DFT results

Compound  Symmetry  Functional  Degree of cancellation of the positive thermal expansivity contribution by negative-γ phonon modes at T = 300 K (r2SCAN meta-GGA) [%]  Direction-averaged CLTE at 300 K (full QHA with r2SCAN) [×10⁻⁶ K⁻¹]  Thermal stress coefficient on Si (CTE from r2SCAN) [MPa/K]
TbNi6Ge4  P-6m2  r²SCAN  0.00  12.5  2.21
rhombohedral Co2 Ni1 V1  R$\bar{3}$m  r²SCAN  0.00  11.5  3.30